DFT results

HSE06 ΔSCF on r2SCAN+rVV10 geometries run on hydroxyl-terminated monoclinic ZrO2 (-111) (terminal OH: 2.3 nm⁻², bridging OH: 2.3 nm⁻², H2O: 2.3 nm⁻²), surface Zr atom (bonded to 6 O; 2.1 Å below the surface's top heavy atom; one of 3 alike) (remark: its lab check passed, but had no case like this; less sure for a transition metal in a compound) finished: ΔBE(Zr 3d5/2) vs. the substrate peak = 0.25 eV